Simulation summary

| compound | symmetry | case | method | result | expt. |
|---|---|---|---|---|---|
| B<sub>5</sub>MoOs<sub>4</sub> | P-6m2, No. 187 | (10-11) surface | DFT (r2SCAN) | surface energy γ 3.19 J/m^2 | - |
| Ag<sub>9</sub>Ba | C2/m, No. 12 | - | DFT (PBEsol) | volume 21.4 A^3/atom | - |
| Zr2TiO3 | P-6 | - | r2SCAN+U | net spin moment 0.00 Bohr magnetons per atom | - |
| BiCuTe<sub>2</sub> | P3m1, No. 156 | - | hybrid DFT (HSE06) | heat of formation -0.22 eV/atom | BiCuTe2 (phase not stated): formation enthalpy = -0.159 eV/atom (298 K, EMF) |